Simulation summary

With PBEsol, we obtain for a 2D form of CuTe (under an in-plane biaxial strain of +1.5%) a calculated electronic band gap of 0.00 eV.
Calculations on Au5Ga [R32] with PBEsol yield a calculated electronic band gap of 0.00 eV.
With PBEsol, we obtain for LuCrO3 [Pnma] (pressure: 9 GPa) (remark: not the ground state) a calculated electronic band gap of 0.94 eV.
Calculations on a 2D form of NiPtO4 (under an in-plane biaxial strain of +2%) with PBEsol yield a calculated electronic band gap of 0.58 eV.